With scalar-relativistic MP2, we obtain for a single gas-phase pair of neutral Te and Cs atoms (energy: CM frame, scattering: classical, potential: repulsive part, state: lowest found) (remark: not checked against measurements) a momentum-transfer cross section at 100 eV of 6.48 Å² and a momentum-transfer cross section at 300 eV of 3.99 Å².
Calculations on a single gas-phase pair of neutral Ne and Te atoms (energy: CM frame, scattering: classical, potential: repulsive part, state: lowest found) with scalar-relativistic MP2 (remark: not checked against measurements) yield a momentum-transfer cross section at 100 eV of 3.44 Å², a momentum-transfer cross section at 300 eV of 2.11 Å², a momentum-transfer cross section at 1000 eV of 1.03 Å² and a momentum-transfer cross section at 3000 eV of 0.483 Å².
With scalar-relativistic r2SCAN, we obtain for a single gas-phase pair of neutral Sr and Ta atoms (energy: CM frame, scattering: classical, potential: repulsive part, state: lowest found) (remark: not checked against measurements) a momentum-transfer cross section at 100 eV of 5.06 Å², a momentum-transfer cross section at 300 eV of 3.24 Å², a momentum-transfer cross section at 1000 eV of 1.83 Å² and a momentum-transfer cross section at 3000 eV of 1.01 Å².
With scalar-relativistic r2SCAN, we obtain for a single gas-phase pair of neutral Se and Ta atoms (energy: CM frame, scattering: classical, potential: repulsive part, state: lowest found) (remark: not checked against measurements) a momentum-transfer cross section at 100 eV of 4.78 Å², a momentum-transfer cross section at 300 eV of 3.05 Å², a momentum-transfer cross section at 1000 eV of 1.71 Å² and a momentum-transfer cross section at 3000 eV of 0.961 Å².